{"formula": "C8H8N2O3", "sg": "P-1", "xc": "r²SCAN+rVV10", "C11 [GPa]": 25.8, "C12 [GPa]": 14.6, "C13 [GPa]": 17.6, "C22 [GPa]": 22.6, "C23 [GPa]": 13.9, "C33 [GPa]": 41.0}
{"formula": "W3P", "sg": "I-42m, No. 121", "xc": "DFT-r2SCAN", "C11 [GPa]": 439, "C12 [GPa]": 250, "C13 [GPa]": 231, "C33 [GPa]": 483, "C44 [GPa]": 107, "C66 [GPa]": 152}
{"formula": "C10H9Cl2HgN3", "sg": "P-1, No. 2", "xc": "r²SCAN+rVV10", "C11 [GPa]": 14.0, "C12 [GPa]": 13.0, "C13 [GPa]": 13.4, "C22 [GPa]": 36.3, "C23 [GPa]": 9.7, "C33 [GPa]": 19.9}
{"formula": "C8H20NiO8", "sg": "P-1, No. 2", "xc": "r²SCAN+rVV10", "C24 [GPa]": 17.7, "C25 [GPa]": 16.2, "C26 [GPa]": 1.9, "C34 [GPa]": 29.8, "C35 [GPa]": 27.6, "C36 [GPa]": 20.8}
{"formula": "CaZr(BO3)2", "sg": "R-3, No. 148", "xc": "DFT-r2SCAN", "C15 [GPa]": -8.8}
{"formula": "Sr8Co3N8", "sg": "C2/m, No. 12", "xc": "DFT-r2SCAN", "C11 [GPa]": 94.1, "C12 [GPa]": 40.3, "C13 [GPa]": 27.8, "C22 [GPa]": 145, "C23 [GPa]": 45.9, "C33 [GPa]": 108}
{"formula": "Ir5InAl4", "sg": "P4/mmm", "xc": "DFT-r2SCAN", "C11 [GPa]": 412, "C12 [GPa]": 132, "C13 [GPa]": 168, "C33 [GPa]": 343, "C44 [GPa]": 105, "C66 [GPa]": 121}
{"formula": "Sr3ScNb2O9", "sg": "P-3m1, No. 164", "xc": "DFT-r2SCAN", "C11 [GPa]": 293, "C12 [GPa]": 104, "C13 [GPa]": 120, "C33 [GPa]": 280, "C44 [GPa]": 107, "C14 [GPa]": -20.7}
{"formula": "C16H14IN3O2", "sg": "P1", "xc": "r²SCAN+rVV10", "C44 [GPa]": 5.9, "C55 [GPa]": 3.8, "C66 [GPa]": 4.9, "C14 [GPa]": -1.1, "C15 [GPa]": -0.3, "C16 [GPa]": -0.1}
{"formula": "Sc2AuGa", "sg": "P4/mmm, No. 123", "xc": "DFT-r2SCAN", "C11 [GPa]": 131, "C12 [GPa]": 71.1, "C13 [GPa]": 87.3, "C33 [GPa]": 125, "C44 [GPa]": 59.0, "C66 [GPa]": 56.5}
{"formula": "Hg2Ge2As3P", "sg": "C2, No. 5", "xc": "r²SCAN+rVV10", "C44 [GPa]": 41.8, "C55 [GPa]": 27.7, "C66 [GPa]": 45.9, "C15 [GPa]": -12.7, "C25 [GPa]": 1.5, "C35 [GPa]": 9.7}
{"formula": "Sc4Sn2CN", "sg": "P-3m1", "xc": "DFT-r2SCAN", "C11 [GPa]": 214, "C12 [GPa]": 62.6, "C13 [GPa]": 51.4, "C33 [GPa]": 217, "C44 [GPa]": 68.5, "C14 [GPa]": 1.3}
{"formula": "Tl2Cu2Hf3Se8", "sg": "C2/m, No. 12", "xc": "r²SCAN+rVV10", "C44 [GPa]": 32.9, "C55 [GPa]": 11.5, "C66 [GPa]": 22.6, "C15 [GPa]": -0.9, "C25 [GPa]": 2.2, "C35 [GPa]": 6.9}
{"formula": "Rh2PdPt6", "sg": "C2/m, No. 12", "xc": "DFT-r2SCAN", "C11 [GPa]": 444, "C12 [GPa]": 135, "C13 [GPa]": 195, "C22 [GPa]": 447, "C23 [GPa]": 144, "C33 [GPa]": 462}
{"formula": "C15H12BrN3O", "sg": "P21, No. 4", "xc": "r²SCAN+rVV10", "C11 [GPa]": 19.1, "C12 [GPa]": 8.5, "C13 [GPa]": 6.1, "C22 [GPa]": 17.3, "C23 [GPa]": 9.7, "C33 [GPa]": 13.9}
{"formula": "LaGa3Ge", "sg": "Cmcm, No. 63", "xc": "DFT-r2SCAN", "remark": "elastically unstable", "C11 [GPa]": 126, "C12 [GPa]": 53.7, "C13 [GPa]": 42.2, "C22 [GPa]": 85.4, "C23 [GPa]": 45.8, "C33 [GPa]": 86.9}